{"compound": "the gas-phase reaction WHCl3 → WCl2 + HCl", "method": "r2SCAN-D4//PBE0-D3(BJ)", "remark": "not checked against measurements; the products need a change of spin", "one-step enthalpic barrier at 298 K [kJ mol⁻¹]": 310.8}
{"compound": "hydroxylated monoclinic ZrO2(-111), with 2.3 terminal OH, 2.3 bridging OH and 2.3 H2O per nm²", "system": "etch step *Zr + *OH + HF(g) → *Zr-F + H2O(g) (HF turning OH into H2O), 1.33 nm² cell", "method": "r2SCAN+rVV10", "post-reaction outward dipole of the simulation cell minus that of the pre-reaction surface (any gas-phase product excluded) [e Å]": -0.03}
{"compound": "zincblende Si₀.₅Ge₀.₅", "space_group": "F4̄3m, no. 216", "system": "B interstitial (Bᵢ), an ordered alloy, charge 0, spin 1/2, about Cs symmetry, nucleus: B with 2 Si at 1.95 to 1.96 Å and 1 Ge at 1.98 Å, part of the defect, 1.98 Å from the atom with the most spin", "method": "DD-PBE0 on HSE06 geometries", "remark": "this charge is never the stable one; rough, as it's sensitive to the k-mesh", "a_iso(¹¹B) [MHz]": 0.71, "A_dip(¹¹B) (A∥ = A_iso + 2A_dip) [MHz]": 1.39}
{"compound": "Si(100)-(2×1), with one H on each dimer atom", "system": "reaction Si-H* + BuPO3H2 → Si-O2P(OH)Bu* + H2 (BuPO3H2 = butylphosphonic acid), 1.18 nm² cell", "method": "ωB97M-V//r2SCAN+rVV10", "remark": "r2SCAN+rVV10 missed its lab check on barriers", "ΔE‡ (from the adsorbed state) [eV]": 1.15, "ETS relative to the separated reactants [eV]": 0.35}
{"compound": "single Mo adatom at a close-packed step on Mo(110) with 50% Sb in the edge row, at every other site", "method": "PBEsol", "remark": "the adatom is metastable, as it's lower once it enters or rearranges the surface; the added element's arrangement is assumed", "adsorption energy difference between the foot of the step and the terrace (step minus terrace, negative if the step is favored) [eV]": -0.383}
{"compound": "reaction Si(CH₃)₃-OSi(OH)₃ + H₂PO₄⁻ (aqueous Si–O cleavage, cluster model for silylated oxides or low-k films)", "system": "adduct-free direct pathway, 1 M etchant, 3 added explicit waters", "method": "LC-ωPBE-D3(BJ)/SMD//B3LYP-D4", "remark": "this method missed its lab check", "free energy of the pre-reaction complex with respect to the isolated reactants at 25 °C [kJ mol⁻¹]": 3.4, "Gibbs energy of the transition state relative to the separated reactants (Si-O forms and Si-O breaks, 25 °C) [kJ/mol]": 117.4, "G(product complex) − G(separated reactants) at 25 °C [kJ mol⁻¹]": 9.4}
{"compound": "interstitial Ru in a-SiCN:H with 39 at.% H", "system": "defect charge +3, EF at mid-gap, mean over cells (lowest-energy site in each)", "method": "r2SCAN", "remark": "not checked against measurements; the glass is a bond-switching model; charge or spin leaves the guest in some cells; an electronic state is unsure; the glass settled further in some cells", "solution energy relative to bulk Ru [eV]": 7.88, "dissolution energy with respect to a free Ru atom [eV]": 1.61}
{"compound": "amorphous phase of In-Ga-Zn-O with 2:1:1 cation stoichiometry", "system": "O atom (bonded to 2 In and 1 Ga; 3.91 Å from the defect) at interstitial H (charge -1; as a hydroxyl; nearest metals In at 2.6 Å, In at 2.6 Å, Ga at 2.6 Å, In at 3.0 Å and In at 3.1 Å)", "method": "r2SCAN", "remark": "such values missed their lab check; a learned potential made the glass; it may ionize in a larger cell; metals trap two of the electrons, and in HSE06 such forms are almost never as stable as charge +1; includes a lasting rearrangement of the glass", "¹⁷O quadrupolar coupling constant C_Q [MHz]": 4.78, "asymmetry ηQ of the quadrupole coupling tensor": 0.20}
{"compound": "gaseous Ti(C5Me5)⁺", "system": "triplet, cation of: (pentamethylcyclopentadienyl)titanium", "method": "ωB97X-D3(BJ)", "shortest central atom–ligand distance d(Ti–C) [Å]": 2.241, "maximum Ti–C distance (central atom to ligand) [Å]": 2.299}
{"compound": "gas-phase reaction MgEt2 → MgEt + Et", "method": "a collision-limit estimate on ωB97M(2)//PBE0-D3(BJ)", "remark": "not checked against measurements", "upper limit of log10 k∞ (k∞ in s⁻¹) at 200 °C": -6.6, "upper limit of log10 k∞ (k∞ in s⁻¹) at 300 °C": -2.1, "upper limit of log10 k∞ (k∞ in s⁻¹) at 400 °C": 1.1}
{"compound": "the asymmetric 48.6° grain boundary (2 -5 0)/(-14 -1 8) (Σ87) in fcc Cu", "method": "r2SCAN + Landauer transport", "remark": "this method missed its lab check", "area-normalized resistance [fΩ m²]": 0.212, "average reflection probability R for electrons incident from the (2 5̄ 0) grain [%]": 19.2, "average reflection probability R for electrons incident from the (1̄4 1̄ 8) grain [%]": 20.0, "Landauer conductance per unit area [×10¹⁵ S/m²]": 0.9266}
{"compound": "H interstitial at SiO₂/4H-SiC interfaces on the two polar faces", "system": "0.3 Å into the amorphous SiO2 from interface 2, the C face, (000-1), of 4H-SiC against SiO2, bonded to 1 C + 1 Si at charge +1, bonded to 1 Si at charge -1, Fermi level at the VBM of 4H-SiC, against H2 molecules", "method": "HISS", "remark": "one site in one model; not checked against measurements", "formation energy (q = +1) [eV]": 0.03, "formation energy (q = 0) [eV]": 1.87}